Calculated properties

r2SCAN+rVV10 gives the reaction C=C + HCl → C(Cl)-CH of one molecule with one C=C bond in a-C:H network whose H atomic fraction is 36% (represented by C96H54) (at one 1.32 Å bond picked as typical, with the attacked C bonded to 3 C, and the double bond's other C to 1 H and 2 C at angles of 117° and 122° to the bond, in the product) (remark: the glass is a bond-switching model) a distance from the attacked C to the double bond's other C of 1.50 Å, a distance from the attacked C to the molecule's Cl of 1.86 Å, a distance from the molecule's Cl to the transferred H of 2.45 Å and a distance from the double bond's other C to the transferred H of 1.07 Å.